We ran PBE+D3(BJ) on MoWTe4 (space group Pmn21) and found that its a is 3.484 Å, its unit-cell parameter b is 6.295 Å, its c lattice constant is 13.39 Å, its D_calc is 8.934 g/cm3 and its mean distance to the closest neighbouring atom is 2.737 Å.